DFT results

With PET-OMat-S (machine-learned potential), we obtain for a lead-for-indium substitution in SrInB2O6 in R-3 (site fraction 1/4) a substitution energy of 0.65 eV.
Calculations on a silver-for-copper substitution in Zr3NiCu2Al3 in P31m (site fraction 1/6) with r²SCAN yield a lattice constant a of 6.554 Å, a lattice constant c of 3.995 Å, a mean distance from the doped site to its 9 nearest neighbours of 2.782 Å and a change in volume per atom of 1.542 %.
With LDA, we obtain for MgV4GaC2 in P-6m2 a density of states within about 0.4 eV of the Fermi level of 0.609 states/eV per atom.
With HSE06, we obtain for Ba5Bi2O2 in C2/m a mean distance from Bi to its 8 nearest neighbours of 3.710 Å.
With r²SCAN, we obtain for a titanium-for-scandium substitution (next to 2 C and 1 N) in Sc4CNSe2 in P2/m (site fraction 1/16) a density of states within about 0.4 eV of the Fermi level of 0.307 states/eV per atom.
With PBEsol, we obtain for BaCaN4 in C2 a volume of 15.0 Å³ per atom.
With LDA, we obtain for a MoSi2-type Au2Al(100) slab (10.0 Å thick) a work function of 4.86 eV.
Calculations on ordered TiNi6Al0.5Ga0.5 in I4/mmm with HSE06 yield a density of states within about 0.4 eV of the Fermi level of 0.500 states/eV per atom and an energy of mixing from TiNi6Ga and TiNi6Al in the P4/mmm structure of 0.632 meV/atom.